the sodium aluminum silicide NaAlSi (No. 129) was studied in r²SCAN (remark: doubtful), where its ħω_p,c equals 0.338 eV.
Within GGA-PBEsol, intermetallic TaIrNiAl (No. 99) (remark: doubtful) is found to have a ħω_p,c of 4.724 eV.
rhombohedral Sb (at 1 GPa) was studied in GGA-PBEsol, where its ħω_p,c equals 1.940 eV.
intermetallic PtAl4 (No. 139) was studied in r²SCAN (remark: doubtful), where its ħω_p,c equals 5.697 eV and its ρλ figure of merit for c-axis transport equals 16.59 10⁻¹⁶ Ω m².
Within GGA-PBEsol, TaMo2CN2 (P-6m2) (remark: doubtful) is found to have a ħω_p,c of 4.365 eV and a ρλ figure of merit for c-axis transport of 13.19 10⁻¹⁶ Ω m².
intermetallic Pt2Al3 (No. 164) (-1.5% biaxial strain in the (0001) plane) was studied in GGA-PBEsol (remark: doubtful), where its ħω_p,c equals 4.296 eV.
TaNb2CN2 (P-6m2) was studied in r²SCAN (remark: doubtful), where its ħω_p,c equals 1.578 eV.
Within GGA-PBEsol, the lithium titanium telluride LiTiTe2 (No. 164) is found to have a ħω_p,c of 1.581 eV, a product of resistivity and electron mean free path, averaged over directions of 21.55 10⁻¹⁶ Ω m², a ρ_0λ within the basal plane of 16.17 10⁻¹⁶ Ω m² and a ρλ figure of merit for c-axis transport of 64.62 10⁻¹⁶ Ω m².
the titanium boride TiB2 (No. 191) (on the lattice of ZrB2) was studied in r²SCAN (remark: doubtful), where its ħω_p,c equals 3.355 eV.
Within GGA-PBE, β-Sn (No. 141) (+4.5% biaxial strain in the (001) plane, other dimensions held) is found to have a ħω_p,c of 7.836 eV, a product of resistivity and electron mean free path, averaged over directions of 8.447 10⁻¹⁶ Ω m², a ρ_0λ within the basal plane of 7.842 10⁻¹⁶ Ω m² and a ρλ figure of merit for c-axis transport of 9.990 10⁻¹⁶ Ω m².
PtCoO2 (R-3m) was studied in GGA-PBEsol (remark: doubtful), where its ħω_p,c equals 0.131 eV and its ρλ figure of merit for c-axis transport equals 21000 10⁻¹⁶ Ω m².
Within r²SCAN, WTaGe2Si2 (No. 123) (remark: doubtful) is found to have a ħω_p,c of 2.517 eV and a ρλ figure of merit for c-axis transport of 52.67 10⁻¹⁶ Ω m².
HfNb2N3 (I4/mmm) (on the lattice of HfZr2N3) was studied in GGA-PBEsol (remark: doubtful), where its ħω_p,c equals 1.796 eV and its ρλ figure of merit for c-axis transport equals 59.85 10⁻¹⁶ Ω m².
Within LDA, intermetallic NiCu (No. 123) (on the lattice of IrCu) is found to have a ħω_p,c of 4.807 eV, a product of resistivity and electron mean free path, averaged over directions of 6.973 10⁻¹⁶ Ω m², a ρ_0λ within the basal plane of 6.236 10⁻¹⁶ Ω m² and a ρλ figure of merit for c-axis transport of 9.132 10⁻¹⁶ Ω m².
Within GGA-PBEsol, HfZrGeSi (No. 123) (remark: doubtful) is found to have a ħω_p,c of 2.560 eV.
Within GGA-PBEsol, Ti3Ni2 (P-3m1) is found to have a ħω_p,c of 3.355 eV, a product of resistivity and electron mean free path, averaged over directions of 10.55 10⁻¹⁶ Ω m², a ρ_0λ within the basal plane of 10.47 10⁻¹⁶ Ω m², a ρλ figure of merit for c-axis transport of 10.71 10⁻¹⁶ Ω m², a ν_H of 0.391 and a polycrystalline P-wave velocity of 5.627 km s⁻¹.